[DD-PBE0 on HSE06 geometries] wurtzite gallium nitride (space group P63mc, #186), iridium at the gallium position (IrGa), charge -1, spin 3/2, about C3v symmetry, nucleus: Ga with 4 N at 1.95 Å, 5.25 Å from the atom with the most spin (remark: the isotropic part lacks core polarization): isotropic ⁶⁹Ga hyperfine coupling a = 7.25 MHz, axial ⁶⁹Ga hyperfine coupling b (A∥ = a + 2b) = 0.46 MHz